With r2SCAN meta-GGA, we obtain for Na3F2Cl in C2/c an atomic volume of 15.7 Å^3/atom.
With rSCAN, we obtain for wurtzite AlP in P63mc an atomic volume of 20.4 Å^3/atom.